Simulation summary

1. gas-phase ion-pair formation e⁻ + AcOnBu → CH3CH2CH2CH2OCO⁺ + CH3⁻ + e⁻, parent molecule: butyl acetate: PBE0-D3(BJ)//ωB97X-D3(BJ) (remark: not checked against measurements) thermodynamic energy threshold E_thr at 0 K 10.91 eV